{"compound": "BaSr3Mg2", "space_group": "P4/mmm", "method": "DFT (r2SCAN)", "volume per atom [A^3/atom]": 45.0}
{"compound": "Ag2CuFeF7", "space_group": "C2/c, #15", "method": "r2SCAN+U", "conduction-band effective mass along b [m_0]": 9.8, "electron effective mass me* at 4° from a [m_0]": 10, "electron m* at 4° relative to the a–b plane normal [m_0]": 46}